First-principles data

Within BEEF-vdW (VASP), O_ads on Ru(0001) (O2 dose 30 L, dosing temperature 200 K) is found to have an adsorption energy of the last O atoms added of -1.76 eV and an adsorption energy averaged over all adsorbed O atoms of -2.16 eV.

Within the mean of r2SCAN and BEEF-vdW, the oxygen left on a one-atom-thick ruthenium overlayer on the (0001) face of rhenium by an exposure of 1000 L to O2 at 250 K (remark: a saddle wasn't confirmed) is found to have an adsorption energy of the last O atoms added of -1.99 eV and an adsorption energy averaged over all adsorbed O atoms of -2.35 eV.

O_ads on Co(0001) (O2 dose 3 L, dosing temperature 300 K) was studied in BEEF-vdW (VASP), where its adsorption energy of the last O atoms added equals -2.04 eV and its adsorption energy averaged over all adsorbed O atoms equals -2.32 eV.

O_ads on Pt(111) (O2 dose 100 L, dosing temperature 300 K) was studied in BEEF-vdW (VASP), where its adsorption energy of the last O atoms added equals -0.95 eV and its adsorption energy averaged over all adsorbed O atoms equals -0.95 eV.

Within r2SCAN (VASP), O_ads on Rh(111) (O2 dose 30 L, dosing temperature 200 K) is found to have an adsorption energy of the last O atoms added of -1.55 eV and an adsorption energy averaged over all adsorbed O atoms of -1.94 eV.

Within r2SCAN (VASP, hop ceiling: 10), the oxygen left on a one-atom-thick rhodium overlayer on the (111) face of iridium by an exposure of 1000 L to O2 at 280 K is found to have an adsorption energy of the last O atoms added of -1.69 eV and an adsorption energy averaged over all adsorbed O atoms of -1.90 eV.

O_ads on Ni(111) (O2 dose 3 L, dosing temperature 350 K) was studied in BEEF-vdW (VASP), where its adsorption energy of the last O atoms added equals -2.17 eV and its adsorption energy averaged over all adsorbed O atoms equals -2.19 eV.

oxygen on Cu(111), after 30 L of O2 at 400 K was studied in the mean of r2SCAN and BEEF-vdW (remark: a bulk oxide is more stable; a saddle wasn't confirmed), where its adsorption energy of the last O atoms added equals -1.55 eV and its adsorption energy averaged over all adsorbed O atoms equals -1.61 eV.

O_ads on Pd(111) (O2 dose 100 L, dosing temperature 300 K) was studied in r2SCAN (VASP), where its adsorption energy of the last O atoms added equals -1.59 eV and its adsorption energy averaged over all adsorbed O atoms equals -1.60 eV.

Within BEEF-vdW (VASP), O_ads on V(110) (O2 dose 100 L, dosing temperature 350 K) is found to have an adsorption energy of the last O atoms added of -2.25 eV and an adsorption energy averaged over all adsorbed O atoms of -4.05 eV.

oxygen on a monolayer of Rh on Pt(111), after 300 L of O2 at 600 K was studied in the mean of r2SCAN and BEEF-vdW, where its adsorption energy of the last O atoms added equals -1.60 eV and its adsorption energy averaged over all adsorbed O atoms equals -2.01 eV.

Within the mean of r2SCAN and BEEF-vdW, the oxygen left on a one-atom-thick ruthenium overlayer on the (111) face of platinum by an exposure of 3 L to O2 at 600 K is found to have an adsorption energy of the last O atoms added of -3.05 eV and an adsorption energy averaged over all adsorbed O atoms of -3.06 eV.

Within the mean of r2SCAN and BEEF-vdW, the oxygen left on a one-atom-thick rhodium overlayer on the (0001) face of ruthenium by an exposure of 10 L to O2 at 450 K is found to have an adsorption energy of the last O atoms added of -1.68 eV and an adsorption energy averaged over all adsorbed O atoms of -1.78 eV.

the oxygen left on a one-atom-thick palladium overlayer on the (111) face of platinum by an exposure of 1000 L to O2 at 250 K was studied in the mean of r2SCAN and BEEF-vdW (remark: a saddle wasn't confirmed), where its adsorption energy of the last O atoms added equals -1.26 eV and its adsorption energy averaged over all adsorbed O atoms equals -1.26 eV.

Within PET-MAD (a learned potential), oxygen on Ti(0001), after 300 L of O2 at 600 K is found to have an adsorption energy of the last O atoms added of -6.80 eV and an adsorption energy averaged over all adsorbed O atoms of -7.12 eV.

Within BEEF-vdW (VASP), oxygen on W(110), after 10 L of O2 at 300 K is found to have an adsorption energy of the last O atoms added of -3.25 eV and an adsorption energy averaged over all adsorbed O atoms of -3.75 eV.

Within r2SCAN (VASP), O_ads on Zr(0001) (O2 dose 1000 L, dosing temperature 300 K) is found to have an adsorption energy of the last O atoms added of -5.04 eV and an adsorption energy averaged over all adsorbed O atoms of -5.86 eV.

O_ads on Ir(111) (O2 dose 1 L, dosing temperature 450 K) was studied in BEEF-vdW (VASP), where its adsorption energy of the last O atoms added equals -1.48 eV and its adsorption energy averaged over all adsorbed O atoms equals -1.49 eV.

O_ads on Ta(110) (O2 dose 1.3 L, dosing temperature 350 K) was studied in BEEF-vdW (VASP), where its adsorption energy of the last O atoms added equals -4.74 eV and its adsorption energy averaged over all adsorbed O atoms equals -4.78 eV.

Within the mean of r2SCAN and BEEF-vdW, the oxygen left on a one-atom-thick molybdenum overlayer on the (110) face of tungsten by an exposure of 30 L to O2 at 200 K is found to have an adsorption energy of the last O atoms added of -3.26 eV and an adsorption energy averaged over all adsorbed O atoms of -3.83 eV.